| compound | symmetry | system | experiment | method | compression modulus [GPa] |
|---|---|---|---|---|---|
| Al2Zn3Ba | P6/mmm, No. 191 | - | - | r²SCAN+rVV10 | 58 |
| V2Cu5O10 | P21/c, No. 14 | - | - | r²SCAN+U | 58 |
| ilmenite-type MgGeO3 | R-3 | no spin | MgGeO3 (ilmenite, R-3): bulk modulus 195 GPa (diamond-anvil powder XRD) | DFT (r2SCAN) | 190 |
| CaAcHg2 | Fm-3m | - | - | r²SCAN+rVV10 | 50 |
| Ge2SiSe6 | C2/c, No. 15 | - | - | r²SCAN+rVV10 | 23 |
| Cd3Se2S | Cc, No. 9 | - | - | DFT (r2SCAN) | 54 |
| InCo2Y6 | Immm, No. 71 | - | - | DFT (r2SCAN) | 54 |
| PbBF4Cl | Pmn21, No. 31 | - | - | r²SCAN+rVV10 | 51 |
| Hf3ZrC4 | Pm-3m | - | - | DFT (r2SCAN) | 242 |
| Ge8Se7S | P-1, No. 2 | - | - | r²SCAN+rVV10 | 29 |
| GdTiSbO6 | P312 | - | - | r²SCAN+U | 158 |
| ThY4N5 | I4/m, No. 87 | - | - | DFT (r2SCAN) | 172 |
| La3Te2S | P-3m1, No. 164 | - | - | DFT (PBEsol) | 69 |
| CaZr4N5 | I4/m | - | - | DFT (r2SCAN) | 232 |
| CoSb2O6 | P-31m, No. 162 | - | - | r²SCAN+U | 144 |
| Hf6CN5 | C2/m, No. 12 | - | - | DFT (r2SCAN) | 273 |
| InBa | Cmcm, No. 63 | - | - | r²SCAN+rVV10 | 26 |
| La3As2Te | P-3m1, No. 164 | - | - | DFT (r2SCAN) | 65 |
| RuNb4Ta4 | R3, No. 146 | - | - | r²SCAN+rVV10 | 207 |
| Cu3Ni2Ba | Cmcm, No. 63 | - | - | DFT (r2SCAN) | 87 |
| Ga4Cu4Ti3 | Immm, No. 71 | - | - | DFT (r2SCAN) | 135 |
| Zr3O | R32, No. 155 | - | - | DFT (r2SCAN) | 141 |
| Pt3CaGe | P4mm, No. 99 | - | - | DFT (r2SCAN) | 138 |
| Sr2GeO4 | P21/c, No. 14 | - | - | DFT (r2SCAN) | 88 |
| Rh7Dy3Si4 | C2/m, No. 12 | - | - | DFT (r2SCAN) | 174 |
| Mn2Ba2O5 | Ama2, No. 40 | - | - | r²SCAN+U | 97 |
| NbCuK2Se4 | Fddd, No. 70 | - | - | DFT (r2SCAN) | 20 |
| D022 VNi3 | I4/mmm | - | - | DFT (r2SCAN) | 241 |
| Hf2Si | I4/mcm, No. 140 | - | - | DFT (PBEsol) | 149 |
| Li7Mg2 | P-3m1 | - | - | DFT (r2SCAN) | 18 |
| CrSi2-type TaGe2 | - | - | - | r²SCAN+rVV10 | 168 |
| Ga2Fe6C | P4/mmm, No. 123 | - | - | DFT (r2SCAN) | 156 |